Calculated properties

Compound; Space group; System; Functional; Remark; Result; experimental value
tetragonal Mg4CuZn; I422, tetragonal; -; DFT (PBEsol); -; bulk modulus 55 GPa; -
tetragonal Mg4ScRh5; P4/mmm, tetragonal; (110)-oriented surface, 6.6 Å film; DFT (PBEsol); -; WF 4.37 eV; -
Pt3BSi8P6; P1; far pair; DFT (PBEsol); -; energy change ΔE on forming the pair from isolated defects 0.731 eV; -
cubic Ca3AlO; Pm-3m, cubic; -; r2SCAN+SOC; -; DOS near E_F (about ±0.4 eV) 0.519 states/eV per atom; -
tetragonal Ba2AgSbO6; I4/m, tetragonal; -; PBEsol+D3(BJ); -; formation energy from the elements -1.95 eV per atom; -
hexagonal InGaO3; P6_3/mmc, hexagonal; Re replacing Ga, 1 in 6; HSE06 hybrid DFT; doubtful: the moment doesn't fit the electron count, so bands are partly filled on this k-mesh; "calculated max. energy gap near E_F 1.636 eV; calculated E_LUMO − E_HOMO 0.000 eV; net μ_spin per cell 3 μ_B; maximum site-projected spin moment 2.614 μ_B"; undoped InGaO3 (β-Ga2O3 type, C2/m): band gap 3.3 eV (approximate)
MnAl5; P-62m; -; DFT (PBEsol); -; frequency of the lowest Γ-point optical mode (negative values denote imaginary frequencies) 169.9 cm⁻¹; -
LaRuGe3; I4mm; neutral Ge vacancy (6-fold site), 25-atom cell; r2SCAN meta-GGA; -; "average displacement of first-nearest-neighbor atoms away from the defect site -0.003 Å; maximum change in position of a host atom 0.096 Å"; -
rhombohedral Ba2Pt6AlP; R-3m, rhombohedral; (11-20)-oriented surface, 13.1 Å film; SOGGA; -; DOS near E_F (about ±0.2 eV) 0.465 states/eV per atom; -
trigonal InSiTe3; P-31m, trigonal; Ca replacing In, 1 in 6; DFT-LDA; -; "calculated max. energy gap near E_F 0.384 eV; calculated E_LUMO − E_HOMO 0.000 eV"; -
tetragonal LaNi4Zn2; I4/mmm, tetragonal; neutral La vacancy defect, 28-atom cell; BEEF-vdW; -; DOS near E_F (about ±0.4 eV) 1.006 states/eV per atom; -
ordered HfSTe0.25Se0.75; -; 2D form; HSE06 hybrid DFT; -; calculated energy gap 1.26 eV; -
orthorhombic Li2CdGeO4; Pmn2_1, orthorhombic; Zn replacing Cd, 1 in 4; r2SCAN meta-GGA; -; "photon energy at which the absorption coefficient reaches 10 μm⁻¹ 4.310 eV; reflectivity at 589 nm 8.917 %; RI at 589 nm 1.851; extinction coefficient at 589 nm 0.000; RI at 193 nm 1.864; extinction coefficient at 193 nm 0.512"; -
monoclinic ordered Sn0.8Ge0.2SSe; Cm, monoclinic; 2D form, 2 layers; r2SCAN+rVV10; -; cleaving energy 0.31 J/m^2; -
rhombohedral CoNi5Al9; R3, rhombohedral; -; MEAM (force field); -; bulk modulus 118 GPa; -
NiAs-type SnCu; P63/mmc; Pt substituting for Sn, 1 in 16; mBEEF; -; DOS near E_F (about ±0.4 eV) 0.341 states/eV per atom; -